| Compound | Case | Functional | Remark | Result |
|---|---|---|---|---|
| In-Ga-O in the amorphous phase (In:Ga at. ratio 1:2) | O atom (bonded to 2 In and 2 Ga; to 2 In and 1 Ga without the defect; 2.79 Å from the defect) at an O vacancy holding one H (charge -1; as H on metal; the missing O was bonded to 1 In and 2 Ga; nearest metals Ga at 1.7 Å, Ga at 1.9 Å, In at 2.2 Å, In at 3.2 Å and Ga at 3.5 Å) | r²SCAN | not checked against measurements; a learned potential made the glass; the structure isn't a minimum in HSE06; metals trap two of the electrons, and in HSE06 such forms are almost never as stable as charge +1; without the cell's charged background, about 0.2 eV higher per unit of positive charge; with the core hole its sign may differ | initial-state O 1s binding-energy shift (relative to its element's mean in the defect-free film) -0.33 eV; initial-state O 1s binding-energy shift (relative to the same atom without the defect) 0.27 eV |
| a-In–Ga–Zn–O with cation ratio In:Ga:Zn = 1:3:6 | O atom (neighbours Ga at 1.84 Å (which has 4 O), Zn at 1.94 Å (4 O), Zn at 1.98 Å (3 O), Zn at 2.30 Å (4 O); 2.55 Å from the defect) at interstitial H (charge -1; as H on metal; nearest metals Zn at 1.7 Å, Zn at 1.7 Å, Ga at 2.9 Å, Zn at 3.1 Å and Ga at 3.4 Å) | r²SCAN | not checked against measurements; a learned potential made the glass; usually not the lowest form at this charge; without the cell's charged background, about 0.2 eV higher per unit of positive charge; with the core hole its sign may differ | initial-state O 1s binding-energy shift (relative to its element's mean in the defect-free film) -0.07 eV; initial-state O 1s binding-energy shift (relative to the same atom without the defect) -0.74 eV |
| amorphous In-Ga-Zn oxide (In:Ga:Zn = 1:4:1) | O atom (bonded to 1 In and 3 Ga; 3.05 Å from the defect) at interstitial H (charge -1; as a hydroxyl; nearest metals Ga at 2.4 Å, Ga at 2.6 Å, Zn at 2.7 Å, Ga at 2.8 Å and In at 3.0 Å) | r²SCAN | not checked against measurements; a learned potential made the glass; it may ionize in a larger cell; metals trap two of the electrons, and in HSE06 such forms are almost never as stable as charge +1; without the cell's charged background, about 0.2 eV higher per unit of positive charge; with the core hole its sign may differ | initial-state O 1s binding-energy shift (relative to its element's mean in the defect-free film) -0.09 eV; initial-state O 1s binding-energy shift (relative to the same atom without the defect) -0.01 eV |
| amorphous In-Zn oxide (In:Zn = 1:3) | O atom (bonded to 2 In and 2 Zn; 3.90 Å from the defect) (the higher in shift of 2 such) at an O vacancy with one H 4.1 Å away (charge -1; as H on metal; the missing O was bonded to 1 In and 3 Zn; the metals nearest to the vacant site are In at 1.4 Å, Zn at 1.8 Å, Zn at 2.1 Å, Zn at 2.7 Å and Zn at 3.3 Å) | r²SCAN | not checked against measurements; a learned potential made the glass; it may ionize in a larger cell; metals trap two of the electrons, and in HSE06 such forms are almost never as stable as charge +1; without the cell's charged background, about 0.2 eV higher per unit of positive charge; with the core hole its sign may differ | initial-state O 1s binding-energy shift (relative to its element's mean in the defect-free film) 0.16 eV; initial-state O 1s binding-energy shift (relative to the same atom without the defect) 0.00 eV |
| amorphous In-Ga oxide (In:Ga = 3:1) | O atom (bonded to 4 In; 3.24 Å from the defect) at interstitial H (charge -1; as H on metal; nearest metals In at 1.8 Å, In at 1.9 Å, In at 3.0 Å, In at 3.1 Å and In at 3.1 Å) | r²SCAN | not checked against measurements; a learned potential made the glass; usually not the lowest form at this charge; without the cell's charged background, about 0.2 eV higher per unit of positive charge; with the core hole its sign may differ | initial-state O 1s binding-energy shift (relative to its element's mean in the defect-free film) 0.41 eV; initial-state O 1s binding-energy shift (relative to the same atom without the defect) -0.05 eV |
| a-In–Ga–Zn–O with cation ratio In:Ga:Zn = 1:1:2 | O atom (bonded to 2 In, 1 Ga and 1 Zn; 3.20 Å from the defect) at an O vacancy with one H 4.3 Å away (charge -1; as H on metal; the missing O was bonded to 2 In and 2 Zn; the metals nearest to the vacant site are In at 1.7 Å, Zn at 1.9 Å, Zn at 2.0 Å, Zn at 2.6 Å and Zn at 3.3 Å) | r²SCAN | not checked against measurements; a learned potential made the glass; it may ionize in a larger cell; metals trap two of the electrons, and in HSE06 such forms are almost never as stable as charge +1; includes a lasting rearrangement of the glass; without the cell's charged background, about 0.2 eV higher per unit of positive charge; with the core hole its sign may differ | initial-state O 1s binding-energy shift (relative to its element's mean in the defect-free film) 0.22 eV; initial-state O 1s binding-energy shift (relative to the same atom without the defect) -0.61 eV |
| amorphous In-Ga-Zn oxide (In:Ga:Zn = 3:1:1) | O atom (bonded to 4 In; 2.65 Å from the defect) at an O vacancy holding one H (charge -1; as H on metal; the missing O was bonded to 2 In and 2 Zn; nearest metals Zn at 1.7 Å, In at 1.9 Å, Zn at 2.2 Å, In at 2.4 Å and Zn at 3.3 Å) | r²SCAN | not checked against measurements; a learned potential made the glass; it may ionize in a larger cell; metals trap two of the electrons, and in HSE06 such forms are almost never as stable as charge +1; without the cell's charged background, about 0.2 eV higher per unit of positive charge; with the core hole its sign may differ | initial-state O 1s binding-energy shift (relative to its element's mean in the defect-free film) -0.07 eV; initial-state O 1s binding-energy shift (relative to the same atom without the defect) -0.18 eV |
| amorphous In-Ga-Zn oxide (In:Ga:Zn = 2:1:3) | O atom (bonded to 1 In and 2 Zn; 2.86 Å from the defect) at an O vacancy (charge 0; the missing O was bonded to 1 In, 1 Ga and 2 Zn; nearest metals Zn at 1.6 Å, Zn at 1.6 Å, In at 2.0 Å, Ga at 2.3 Å and Zn at 3.3 Å) | r²SCAN | not checked against measurements; a learned potential made the glass; with the core hole its sign may differ | initial-state O 1s binding-energy shift (relative to its element's mean in the defect-free film) -0.69 eV; initial-state O 1s binding-energy shift (relative to the same atom without the defect) 0.09 eV |
| amorphous In-Ga-Zn oxide (In:Ga:Zn = 10:1:1) | O atom (bonded to 3 In and 1 Zn; 3.56 Å from the defect) at an O vacancy with one H 2.6 Å away (charge -1; as H on metal; the missing O was bonded to 3 In; the metals nearest to the vacant site are In at 1.9 Å, In at 2.2 Å, In at 2.3 Å, In at 2.9 Å and Zn at 3.2 Å) | r²SCAN | not checked against measurements; a learned potential made the glass; it may ionize in a larger cell; metals trap two of the electrons, and in HSE06 such forms are almost never as stable as charge +1; without the cell's charged background, about 0.2 eV higher per unit of positive charge; with the core hole its sign may differ | initial-state O 1s binding-energy shift (relative to its element's mean in the defect-free film) 0.12 eV; initial-state O 1s binding-energy shift (relative to the same atom without the defect) -0.25 eV |
| amorphous In-Ga oxide (In:Ga = 1:1) | O atom (bonded to 3 In and 1 Ga; 3.25 Å from the defect) at an O vacancy (charge 0; the missing O was bonded to 2 In and 2 Ga; nearest metals Ga at 1.3 Å, In at 1.9 Å, In at 2.2 Å, Ga at 2.6 Å and Ga at 3.6 Å) | r²SCAN | not checked against measurements; a learned potential made the glass; with the core hole its sign may differ | initial-state O 1s binding-energy shift (relative to its element's mean in the defect-free film) -0.08 eV; initial-state O 1s binding-energy shift (relative to the same atom without the defect) 0.04 eV |
| a-In–Ga–Zn–O with cation ratio In:Ga:Zn = 2:3:1 | O atom (neighbours Ga at 1.84 Å (which has 5 O), Ga at 1.87 Å (4 O)), defect-free, melt-quenched sample 5 | r²SCAN | not checked against measurements; a learned potential made the glass | initial-state O 1s binding-energy shift (relative to its element's mean in the defect-free film) -0.28 eV |
| a-In–Ga–Zn–O with cation ratio In:Ga:Zn = 3:2:1 | O atom (bonded to 4 In and 1 Zn; 3.40 Å from the defect) at an O vacancy (charge 0; the missing O was bonded to 2 In, 1 Ga and 1 Zn; nearest metals Zn at 1.5 Å, Ga at 1.7 Å, In at 2.2 Å, In at 2.7 Å and In at 3.2 Å) | r²SCAN | not checked against measurements; a learned potential made the glass; with the core hole its sign may differ | initial-state O 1s binding-energy shift (relative to its element's mean in the defect-free film) 0.18 eV; initial-state O 1s binding-energy shift (relative to the same atom without the defect) -0.01 eV |
| a-In–Ga–Zn–O with cation ratio In:Ga:Zn = 5:1:3 | O atom (bonded to 4 In; 3.23 Å from the defect) at interstitial H (charge +1; as a hydroxyl; nearest metals In at 2.5 Å, Ga at 2.5 Å, Zn at 2.9 Å, In at 2.9 Å and In at 3.1 Å) | r²SCAN | not checked against measurements; a learned potential made the glass; includes a lasting rearrangement of the glass; without the cell's charged background, about 0.2 eV higher per unit of positive charge; with the core hole its sign may differ | initial-state O 1s binding-energy shift (relative to its element's mean in the defect-free film) 0.39 eV; initial-state O 1s binding-energy shift (relative to the same atom without the defect) 0.16 eV |
| amorphous In-Ga oxide (In:Ga = 2:1) | O atom (bonded to 2 In and 1 Ga; 3.99 Å from the defect) at an O vacancy holding one H (charge +1; as H on metal; the missing O was bonded to 4 In; nearest metals In at 2.2 Å, In at 2.2 Å, In at 2.5 Å, In at 2.6 Å and Ga at 3.6 Å) | r²SCAN | not checked against measurements; a learned potential made the glass; without the cell's charged background, about 0.2 eV higher per unit of positive charge; with the core hole its sign may differ | initial-state O 1s binding-energy shift (relative to its element's mean in the defect-free film) -0.53 eV; initial-state O 1s binding-energy shift (relative to the same atom without the defect) 0.01 eV |
| amorphous In-Zn oxide (In:Zn = 1:5) | O atom (bonded to 1 In and 3 Zn; 2.74 Å from the defect) at interstitial H (charge -1; as a hydroxyl; nearest metals Zn at 2.3 Å, Zn at 2.3 Å, Zn at 2.5 Å, Zn at 2.5 Å and In at 2.6 Å) | r²SCAN | not checked against measurements; a learned potential made the glass; it may ionize in a larger cell; metals trap two of the electrons, and in HSE06 such forms are almost never as stable as charge +1; without the cell's charged background, about 0.2 eV higher per unit of positive charge; with the core hole its sign may differ | initial-state O 1s binding-energy shift (relative to its element's mean in the defect-free film) -0.09 eV; initial-state O 1s binding-energy shift (relative to the same atom without the defect) -0.15 eV |
| In-Ga-O in the amorphous phase (In:Ga at. ratio 1:5) | O atom (bonded to 1 In and 2 Ga; 2.96 Å from the defect) at an O vacancy (charge +2; the missing O was bonded to 1 In and 2 Ga; nearest metals Ga at 1.7 Å, Ga at 2.3 Å, In at 2.5 Å, Ga at 3.0 Å and Ga at 3.2 Å) | r²SCAN | not checked against measurements; a learned potential made the glass; without the cell's charged background, about 0.2 eV higher per unit of positive charge; with the core hole its sign may differ | initial-state O 1s binding-energy shift (relative to its element's mean in the defect-free film) 0.15 eV; initial-state O 1s binding-energy shift (relative to the same atom without the defect) 0.46 eV |